formula  symmetry  system  theory  remark  electronic density of states near the Fermi level (within about 0.4 eV) [states/eV per atom]
Mo2GaC MAX phase  P63/mmc  Ge substituting for Ga, 1 in 8  LDA  -  0.578
trigonal Al2Ta5ZrC4  #164  -  HSE06  -  0.200
Pd3Ag13  Amm2  Au substituting for Ag (site 4 of 7), 1 in 26  BEEF-vdW  -  0.259
Ag3Ga2Al6  R-3m  Pb substituting for Al (next to 9 Al and 3 Ga), 1 in 24  LDA  doubtful  0.333
orthorhombic La5Si3O  #69  -  HSE12s  -  0.684
orthorhombic Y5Ge6  #65  silicon on the germanium site (9-fold site), 1/18 substitution  PBEsol  -  0.442
YNi4In  F-43m  neutral Ni vacancy, 24-atom cell  HSE06  -  0.476
Ta3C2  R-3m  -  HSE06  -  0.262
monoclinic AlMg5Ca6  #12  neutral vacant calcium site (next to 1 Al, 6 Ca and 7 Mg), 24-atom supercell  optB88-vdW  -  0.754
Ca8La2Y6Te15S  Cm  -  HSE06  -  0.364
A15 triniobium aluminide  #223  -  PBEsol  -  1.256
La2Y2LuP5  C2/m  -  PBEsol  -  0.156